## Ti₈AlC₄ in No. 87, dilute-limit In incorporation
r2SCAN results
remark: it replaces Al
heat of solution at saturation: -0.31 eV
change of volume: 3.3 Å³ per solute atom

## sapphire (aluminum oxide), Mg-on-Al substitution adjacent to Cu in an interstitial position
HSE06 results
remark: the host may rearrange around Mg_Al–Cu_i(-2); Mg_Al–Cu_i can rearrange into a lower defect; the host may rearrange around Cu_i(-1)
binding energy (positive if they attract) (Fermi level at the conduction band's bottom): -0.09 eV